Compound	Symmetry	System	Theory	Remark	Result
B1 titanium(IV) carbide	-	-	r²SCAN + Boltzmann transport	this method missed its lab check	intrinsic (phonon-limited) resistivity ρ at 295 K 11.5 uOhm cm; intrinsic (phonon-limited) resistivity ρ at 373 K 17.1 uOhm cm; intrinsic (phonon-limited) resistivity ρ at 673 K 37.3 uOhm cm
NiAl$_{3}$	Pnma	randomly distributed Ni_Al substitutional defects, 6.2 per 100 lattice sites, or 8% of the Al sites, atoms at rest, averaged over directions	PBEsol + Kubo-Greenwood	not checked against measurements; the lattice partly rebuilt itself on relaxing; a cell changed shape, which a film might not allow	residual resistivity ρ$_{0}$ 59.5 uOhm cm; residual electrical resistivity normalized by defect concentration 9.5 μΩ cm per % of sites
gallium monoarsenide	-	$\mathrm{V_{Ga}}$, charge -1, spin 1, about C3v symmetry, nucleus: Ga with 4 As at 2.46 to 2.48 Å, 2.46 Å from the atom with the most spin, mean of 6 alike	HSE	probably depends on the cell's size; the isotropic part lacks core polarization	smallest-magnitude principal value of the ⁶⁹Ga hyperfine tensor -1.82 MHz; ⁶⁹Ga principal hyperfine coupling constant (second largest in magnitude) -13.1 MHz; ⁶⁹Ga A-tensor eigenvalue of largest magnitude -14.6 MHz
Al$_{7}$GaN$_{8}$	Cm	$\mathrm{Sb_{Al}}$, an ordered alloy, on the 4b site with 4 N neighbours at a mean 1.89 Å	DD-RSH-CAM	a charge may not be stable	(2+/+) double donor level above the valence band 3.75 eV; (2+/+) double donor level below the conduction band 2.23 eV; (+/0) donor level above the valence band 3.79 eV; donor ionization energy (+/0) 2.19 eV
gas-phase adduct of RhCl(CO)$_{2}$ with Si$_{2}$Cl$_{6}$ preceding the silylation step that forms Rh(SiCl$_{3}$)(CO)$_{2}$ and SiCl$_{4}$	-	singlet	ωB97X-D3(BJ)	-	entropy relative to the separated reactants at 298 K and 1 bar -180.4 J/(mol K); Rh–Cl bond length (additional bond between the reactants) 2.43 Å; Rh–Cl Mayer BO (additional inter-reactant bond) 0.39; Cl–Si bond length (additional bond between the reactants) 2.97 Å; Cl–Si Mayer BO (additional inter-reactant bond) 0.18; Hirshfeld partial charge summed over the first reactant's atoms -0.05 e
amorphous InGaZnO4 of low density (5.24 g/cm³)	-	Zn atom (neighbours O at 1.95, 1.96 and 1.97 Å; nearest metal Zn at 2.79 Å; 2.14 Å from the defect) at an O vacancy holding one H (charge 0; as H on metal; the missing O was bonded to 1 In and 2 Zn; nearest metals Zn at 1.8 Å, In at 1.9 Å, Zn at 2.1 Å, Zn at 2.5 Å and Zn at 3.2 Å)	HSE06 on r²SCAN geometries	a learned potential made the glass; this form is never the stable one in HSE06	s-orbital spin population in the atom's PAW sphere 0.008 electrons; n$_{p}$↑ − n$_{p}$↓ within the atomic PAW sphere 0.017 electrons; n$_{d}$↑ − n$_{d}$↓ in the atom's PAW sphere 0.010 electrons
amorphous Al2O3 with 7.2 OH per nm²	-	reaction O-H* + Ru(tmm)(CO)3 → O-Ru(CO)3(tmm·H)* (Ru(tmm)(CO)3 = tricarbonyl(trimethylenemethane)ruthenium) at a full inhibitor layer of acetic acid (bound by AcOH + OH* → C2H3O2* + H2O; 5.4 per nm²), less one molecule per cell,, 1.11 nm² cell, gas at 10 Pa	transition-state theory on HSE06-D3(BJ)//r²SCAN+rVV10	not checked against measurements; one patch of a glass that a learned potential made; the reference layer relaxed to a lower form; the slab has a lower form; with estimated vibrations	log k (base 10, k in s⁻¹) for the surface reaction from the adsorbed state at 250 °C -6.0
gas-phase reaction Sn(nBu)Cl3 → SnCl3 + nBu	-	-	ωB97M(2)//PBE0-D3(BJ)	-	reaction enthalpy for bond cleavage at 298 K 287.9 kJ/mol
β-Si$_{3}$N$_{4}$ (0001) surface with NH$_{2}$ and NH densities of 6.0 and 6.0 nm⁻², respectively	-	reaction N-SiH2(NEt2)* + H → N-SiH2* + HNEt2 (ligand's removal by a hydrogen atom; following N-H* + SiH2(NEt2)2 → N-SiH2(NEt2)* + HNEt2; the grafted Si is bonded to one NH of the surface), 1.50 nm² cell	HSE06-D3(BJ)//r²SCAN+rVV10	not checked against measurements	E$_{ads}$ before reaction (negative = bound) 0.00 eV; net reaction energy including product desorption, from separated reactants to separated products -0.07 eV
an isolated pair of neutral Ru and Sb atoms	-	lowest electronic state found, relative to the separate atoms	scalar-relativistic PBE0	not checked against measurements	E$_{int}$ at R = 0.35 Å 8654.2 eV; E$_{int}$ at R = 0.4 Å 5955.1 eV; E$_{int}$ at R = 0.45 Å 4289.4 eV; E$_{int}$ at R = 0.5 Å 3190.0 eV; E$_{int}$ at R = 0.6 Å 1824.9 eV; E$_{int}$ at R = 0.7 Å 1046.3 eV
tBuOH adsorbed on hydroxylated monoclinic HfO2(-111), with 2.3 terminal OH and 2.3 bridging OH per nm²	-	coverage 0.76 per nm², intact	rev-vdW-DF2//r²SCAN+rVV10	not checked against measurements	E$_{ad}$ (negative values indicate attraction to the surface) -1.23 eV
loss of one Cl atom from adsorbed SiClI$_{2}$ to the surface, forming SiI$_{2}$* and Cl*, on Si-terminated MoSi$_{2}$(112) in the tetragonal phase	-	-	harmonic transition-state theory on RPBE//rev-vdW-DF2	the saddle is mainly another motion than the bond's breaking	log10 of the rate constant of the forward reaction in s⁻¹ at 200 °C 9.6; log10 of the rate constant of the forward reaction in s⁻¹ at 300 °C 10.1; log10 of the rate constant of the forward reaction in s⁻¹ at 400 °C 10.4
amorphous SiO$_{2}$ film surface with an areal OH density of 4.1/nm²	-	reaction O-[C3H9Si]* + Ir(acac)3 → O-Ir(acac)2* + [C3H9Si]acac (Ir(acac)3 = tris(acetylacetonato)iridium) at a full inhibitor layer of (dimethylamino)trimethylsilane (bound by SiMe3(NMe2) + H* → SiC3H9* + C2H7N; 2.8 per nm²), less one molecule per cell,, 1.45 nm² cell, gas at 10 Pa	transition-state theory on HSE06-D3(BJ)//r²SCAN+rVV10	not checked against measurements; a higher saddle may lie on the way; one patch of a glass that a learned potential made; the slab has a lower form; with estimated vibrations	log k (base 10, k in s⁻¹) for the surface reaction from the adsorbed state at 250 °C -21.9
gas-phase reaction WCl2(OiPr)4 → WCl(OiPr)4 + Cl	-	-	ωB97M-V//PBE0-D3(BJ)	-	reaction enthalpy for bond cleavage at 298 K 313.4 kJ/mol; Gibbs free energy change of the reaction at 298 K and 1 bar 271 kJ/mol; Gibbs free energy change of the reaction at 500 K and 1 bar 242 kJ/mol; Gibbs free energy change of the reaction at 700 K and 1 bar 213 kJ/mol
elementary step MoO(NH)Cl$_{3}$* → MoONCl$_{3}$* + H* on β-Mo$_{2}$N(001) (Mo/N termination)	-	-	RPBE//rev-vdW-DF2	a much lower path may exist	energy barrier for the surface reaction from the adsorbed initial state 2.04 eV
wurtzite GaN with Gd on 16.7% of the cation sites	-	(0001) film at +3% biaxial strain, one quasi-random Ga40Gd8N48 cell, single domain	r²SCAN+rVV10	not checked against measurements	stiffness coefficient C11 249 GPa; stiffness coefficient C12 100 GPa; stiffness coefficient C13 97 GPa; stiffness coefficient C33 255 GPa; stiffness coefficient C44 83 GPa
the reaction AlH2I* → AlHI* + H* on Al-terminated γ-TiAl(110)	-	-	r²SCAN+rVV10//rev-vdW-DF2	this method puts whole depositions too far uphill; a bond is so stretched that an adsorbate may be little more than its pieces; the slab's lower magnetic state isn't used	reaction energy at infinite separation of the adsorbed species -0.33 eV
Si segregated at the Σ3 (111)[1$\bar{1}$0] symmetric tilt grain boundary in fcc Ir	-	one solute atom per 0.77 nm²	RPBE	only its sign in r2SCAN was checked against measurements	Rice-Wang strengthening energy per solute atom (positive = strengthening, negative = embrittling), solute in its most stable site on either fracture surface -0.75 eV
cobalt metal	P6$_{3}$/mmc	freestanding (0001) thin film (t = 2.97 nm), 15 atomic layers, 300 K, current along [11-20]	GGA-PBEsol	not checked against measurements	ballistic electrical conductance per unit transverse length 43.8 G₀/nm; Sharvin conductance per unit area 1.14 ×10¹⁵ S/m²; ballistic conductance per unit area relative to bulk 1.02; conductivity normalised by its bulk value at the same constant τ 1.02; G↑/(G↑ + G↓) in the ballistic limit (↑ = majority spin) 43 %
the reaction AlCpCl2* → AlCpCl* + Cl* on Al/Co-terminated CoAl(110)	-	-	RPBE//rev-vdW-DF2	this method puts whole depositions too far uphill	reaction energy at infinite separation of the adsorbed species -0.15 eV
dissociative electron capture by gaseous TeS$_{2}$ to give TeS + S⁻	-	-	PBE0-D3(BJ)//ωB97X-D3(BJ)	not checked against measurements	thermochemical threshold at 0 K 0.49 eV
gaseous MoCp2	-	name: bis(cyclopentadienyl)molybdenum	binary-encounter-Bethe (BEB) theory on Hartree-Fock orbitals with an ωB97M-V threshold	not checked against measurements; Hartree-Fock's electronic state may differ from DFT's	total electron-impact ionization cross section at the peak 27.6 Å²; incident electron energy at maximum ionization cross section 72 eV
organosilicate glass (SiCOH) with 25% of its bridges as Si-CH$_{2}$-Si (Si$_{32}$C$_{16}$O$_{48}$H$_{32}$ model)	-	one H2 molecule, at one cell's bottleneck, in a ring of 8 Si, 2 C and 6 O atoms, centred 1.54 Å from the nearest atom of the undisturbed glass, closest contact H to H 2.17 Å	r²SCAN+rVV10	not checked against measurements; the glass is a bond-switching model; the top is approximate, as no saddle converged	activation energy for permeation, from the gas phase to the top of the easiest path through the glass 0.23 eV; diffusion barrier (highest point on the lowest-barrier path through the glass, relative to the lowest-energy site) 0.35 eV; zero-point energy correction to the permeation barrier 0.09 eV
amorphous Ta2O5 with 4.7 OH per nm²	-	reaction [C5H7O2]* + Hf(NMe2)4 → NMe2* + [C5H7O2]Hf(NMe2)3* (Hf(NMe2)4 = tetrakis(dimethylamido)hafnium) at a full inhibitor layer of acetylacetone (enol) (bound by Hacac + OH* → C5H7O2* + H2O; 3.1 per nm²), less one molecule per cell,, 1.27 nm² cell	rev-vdW-DF2//r²SCAN+rVV10	not checked against measurements; one patch of a glass that a learned potential made; other bonds change too; the slab has a lower form	E(adsorbed products) − E(separated reactants) -1.71 eV